{"formula": "the gas-phase reaction [In(NHtBu)3]2 → 2 In(NHtBu)3", "xc": "a collision-limit estimate on PBE0-D3(BJ)", "remark": "not checked against measurements", "log10 of an upper bound on the high-pressure rate constant in s⁻¹ (200 °C)": -0.6, "log10 of an upper bound on the high-pressure rate constant in s⁻¹ (300 °C)": 3.5, "log10 of an upper bound on the high-pressure rate constant in s⁻¹ (400 °C)": 6.3}
{"formula": "gas-phase reaction InH2(NHMe) → InH2 + NHMe", "xc": "a collision-limit estimate on r²SCAN-D4//PBE0-D3(BJ)", "remark": "not checked against measurements", "log10 of an upper bound on the high-pressure rate constant in s⁻¹ (200 °C)": -11.4, "log10 of an upper bound on the high-pressure rate constant in s⁻¹ (300 °C)": -6.3, "log10 of an upper bound on the high-pressure rate constant in s⁻¹ (400 °C)": -2.7}
{"formula": "gas-phase reaction Sn(tBu)Cl3 → SnCl3 + tBu", "xc": "a collision-limit estimate on ωB97M(2)//PBE0-D3(BJ)", "remark": "not checked against measurements", "log10 of an upper bound on the high-pressure rate constant in s⁻¹ (200 °C)": -9.2, "log10 of an upper bound on the high-pressure rate constant in s⁻¹ (300 °C)": -4.0, "log10 of an upper bound on the high-pressure rate constant in s⁻¹ (400 °C)": -0.4}
{"formula": "gas-phase reaction MgCpMe → MgCp + Me", "xc": "a collision-limit estimate on PBE0-D3(BJ)", "remark": "not checked against measurements", "log10 of an upper bound on the high-pressure rate constant in s⁻¹ (200 °C)": -10.8, "log10 of an upper bound on the high-pressure rate constant in s⁻¹ (300 °C)": -5.8, "log10 of an upper bound on the high-pressure rate constant in s⁻¹ (400 °C)": -2.3}